First-principles data

Task: estimate the r2SCAN result for ScNb3O6 (P6322) (temperature: 300).
Answer: lattice thermal conductivity along the c axis at room temperature (BTE, r2SCAN) 11.65 W/(m K) and ratio of lattice thermal conductivity to coefficient of linear thermal expansion at room temperature (r2SCAN) 4.46 MW/m

Q: What does r2SCAN give for PdAs2 (C2/c) (temperature: 300)?
A: The lattice thermal conductivity along the c axis at room temperature (BTE, r2SCAN) is 28.51 W/(m K).

Q: What does r2SCAN give for NiAs-type MgSe (temperature: 300)?
A: The lattice thermal conductivity along the c axis at room temperature (BTE, r2SCAN) is 6.12 W/(m K) and the r2SCAN isotope effect P = (κ_pure − κ_nat)/κ_nat on the lattice thermal conductivity at room temperature is 3.4 %.

Task: estimate the r2SCAN+rVV10 result for ZrIBr (Pnnm, No. 58) (temperature: 300).
Answer: lattice thermal conductivity along the c axis at room temperature (BTE, r2SCAN) 12.98 W/(m K)